Calculations on a (110)-oriented film of Ba$_5$Mg$_4$Ga (slab thickness ca. 9 Å, Miller indices {110} in the underlying cubic lattice, Al substitution at the outermost Ga positions) with HSEsol yield a density of electronic states g(E) within roughly 0.2 eV on either side of the Fermi level of 0.848 states/eV per atom.
With r²SCAN+SOC, we obtain for a (10$\bar{1}$1)-oriented surface of rhombohedral Sb$_3$Te$_2$ (R$\bar{3}$m, rhombohedral) (10.9 Å thin film) a density of electronic states g(E) within roughly 0.2 eV on either side of the Fermi level of 0.285 states/eV per atom.
With r2SCAN, we obtain for a (001)-oriented surface of tetragonal In$_4$SnTe$_5$ (I4/mmm, tetragonal) (15.5 Å thin film) a density of electronic states g(E) within roughly 0.2 eV on either side of the Fermi level of 0.420 states/eV per atom.
With r2SCAN, we obtain for a (010)-oriented surface of orthorhombic Ca$_2$Pt$_2$Cd (Immm, orthorhombic) (8.7 Å thin film) a density of electronic states g(E) within roughly 0.2 eV on either side of the Fermi level of 0.358 states/eV per atom.
Calculations on a (111) film of Mg3Ga (about 12 Å thick, with Sn for the outermost Ga) with PBEsol yield a density of electronic states g(E) within roughly 0.2 eV on either side of the Fermi level of 0.460 states/eV per atom.
With PBEsol, we obtain for the (001) surface of Ti2VC2 (C2/m) (16.6 Å film) a density of electronic states g(E) within roughly 0.2 eV on either side of the Fermi level of 0.707 states/eV per atom.
Calculations on a 2D sheet of rhombohedral BiSb$_2$Te$_4$ (R$\bar{3}$m, rhombohedral) (2-layer stack) with BEEF-vdW yield a density of electronic states g(E) within roughly 0.2 eV on either side of the Fermi level of 0.452 states/eV per atom.
Calculations on monoclinic Y$_3$Te$_2$S$_2$ (C2/m, monoclinic) with PBEsol yield a density of electronic states g(E) within roughly 0.2 eV on either side of the Fermi level of 0.258 states/eV per atom, a shear modulus (VRH average) of 30.09 GPa, a Hill Young's modulus E$_H$ of 76.47 GPa, a Hill-averaged Poisson ratio of 0.271, a polycrystalline P-wave velocity of 4.288 km/s and a polycrystalline transverse sound velocity of 2.405 km/s.
With r2SCAN, we obtain for a (110)-oriented surface of tetragonal ZnAl$_3$ (P4/mmm, tetragonal) (6.0 Å thin film) a density of electronic states g(E) within roughly 0.2 eV on either side of the Fermi level of 0.475 states/eV per atom.
Calculations on CaRuCoSi2 (I-4m2) with PBEsol yield a density of electronic states g(E) within roughly 0.2 eV on either side of the Fermi level of 0.560 states/eV per atom, a shear modulus (VRH average) of 73.62 GPa, a Hill Young's modulus E$_H$ of 184.9 GPa, an elastic tensor component C$_{11}$ of 225.6 GPa, an elastic tensor component C$_{12}$ of 94.45 GPa and an elastic tensor component C$_{13}$ of 81.57 GPa.
With HSE12s, we obtain for a (010)-oriented surface of orthorhombic La$_5$RuSn$_2$ (Pbam, orthorhombic) (18.7 Å thin film) a density of electronic states g(E) within roughly 0.2 eV on either side of the Fermi level of 0.814 states/eV per atom.
Calculations on orthorhombic AuCu$_3$In (Imma, orthorhombic) with r²SCAN+SOC yield a density of electronic states g(E) within roughly 0.2 eV on either side of the Fermi level of 0.281 states/eV per atom.